Simulation summary

- perovskite CaTiO3 with 1 Sn for Ti in 8 formula units, stress-free, space group P1, pseudocubic axes a ≤ b ≤ c: r2SCAN+rVV10 (remark: not checked against measurements) a-axis lattice constant 3.819 Å, unit-cell dimension b 3.831 Å, c-axis lattice constant 3.834 Å, unit-cell volume per formula unit (V/Z) 56.07 Å³, mean interoctahedral B–X–B bond angle 153.1 degrees, maximum absolute deviation of the lattice angles α, β, γ from 90° 1.1 degrees
- amorphous In-Ga-Zn oxide (In:Ga:Zn = 1:4:1), O atom (bonded to 1 In and 2 Ga; 1.86 Å from the defect) at an O vacancy holding two H (charge +2; as one H on metal and a hydroxyl; the missing O was bonded to 1 In and 2 Ga; nearest metals Ga at 1.6 Å, Ga at 2.0 Å, In at 2.6 Å, Ga at 3.2 Å and Ga at 3.3 Å): LAK on r2SCAN geometries (remark: such values missed their lab check; a learned potential made the glass) ¹⁷O C_Q 4.66 MHz
- baddeleyite-type HfO₂, O interstitial, charge +1, spin 1/2, about C1 symmetry, nucleus: Hf with 7 O at 2.05 to 2.26 Å, 3.22 Å from the atom with the most spin: r2SCAN on HSE06 geometries (remark: the isotropic part lacks core polarization) A_iso(¹⁷⁷Hf) -6.37 MHz, ¹⁷⁷Hf dipolar HFC A_dip (A∥ = A_iso + 2A_dip) 0.44 MHz
- P21/c monoclinic phase of HfO₂ with Er dopants at 18.8% of cation sites and charge-neutralizing O vacancies at 4.69% of sites, σ = 0, single SQS configuration, Hf₂₆Er₆O₆₁: HSE (remark: not checked against measurements) shortest edge length of the pseudo-cubic unit cell 5.196 Å, intermediate edge length of the pseudocubic cell 5.204 Å, largest of the three pseudocubic cell lengths 5.337 Å
- hydroxylated α-cristobalite SiO₂(101) with 4.9 single silanols per nm², etch step (*O)3SiF + HF(g) → (*O)2SiF2 + *OH (HF breaking the Si-O back bond, with a neighbouring group of the surface as the proton's relay), simulation cell with a 1.63 nm² cross-section parallel to the surface: HSE06-D3(BJ)//r2SCAN+rVV10 (remark: r2SCAN+rVV10 missed its lab check on barriers) intrinsic barrier from the adsorbed state 1.96 eV, transition-state energy relative to the separated reactants 1.34 eV, activation barrier in the reverse direction 0.99 eV
- self-trapped hole center in the peroxide configuration (q = +2) in amorphous In-Ga-Zn oxide (2:3:1 cation ratio), on atoms up to a few Å from a valence-band-edge O atom initially bound to Ga at 1.86 Å, Zn at 1.88 Å and In at 2.06 Å: HSE (remark: a learned potential made the glass; not checked against measurements, and a related check on crystals missed; a single hole may be bound too weakly; one site in one model; includes a lasting rearrangement of the glass; a lower form of another sort isn't counted) trap depth E_c − E_t (+1/+2) 1.68 eV, trap level E_t − E_v (+1/+2) 0.93 eV
- tetragonal LaIrAs (space group I4₁md), crystal structure from r2SCAN: r2SCAN+SOC + Boltzmann transport with a constant mean free path (remark: the same calculation in r2SCAN missed its lab check; a component's sign depends on the scattering that is assumed) ordinary Hall coefficient for B ∥ a and ω_cτ ≪ 1 at 295 K (R_H < 0 for electrons) 3.87 ×10⁻¹⁰ m³/C, ordinary weak-field Hall coefficient at 295 K with the field along the c axis (negative for electron-like carriers) -0.143 ×10⁻¹⁰ m³/C, ordinary Hall coefficient R_0 in the weak-field limit at 295 K, averaged over directions (negative for electron-like carriers) 2.53 ×10⁻¹⁰ m³/C
- amorphous HfO₂ capacitor with TiN(001) electrodes and 5.2 excess O atoms per nm², Hf atom (bonded to 7 O at 2.02 to 2.32 Å; 3.1 Å from the defect's centre; 3.1 Å into the amorphous HfO2 from the electrode's outer plane) at Al on N's site (0.7 Å outside the electrode's outer plane) in a stack: LAK ΔSCF on r2SCAN geometries (remark: atoms' shifts narrowly missed their lab check; one small model of the interface; the stack has a lower, rebuilt form; includes a wider rearrangement of the stack; atoms move off their sites; the frozen core made Hf's shifts 21% too large in test molecules) Hf 4f binding energy shift with respect to the same atom without the defect -0.09 eV